Computed values

[HSE06 on r2SCAN geometries] AlAs [F-43m], Fe on Al's site at the As core of the 30° Shockley partial, Burgers vector 1/6⟨112⟩, line along ⟨110⟩, glide plane (111), core structure: glide set, with its core atoms paired along the line, one defect per 16.1 Å of line (remark: not checked against measurements): most stable charge state (at the core, Fermi level at mid-gap) = -1 e, most stable charge state (in the bulk, Fermi level at mid-gap) = -1 e, transition level above the bulk valence band (0/-1, in the bulk) = 0.82 eV